DD-r2SCAN run on ferroelectric orthorhombic HfO2, vacant Hf site (Va_{Hf}), net spin 0 μB at charge -2 and 1 μB at charge -3, in a metastable form at charge -2 (remark: one charge is never the lowest (negative U)) finished: ε(-2/-3) − E_v = 1.84 eV, E_c − ε(-2/-3) = 5.04 eV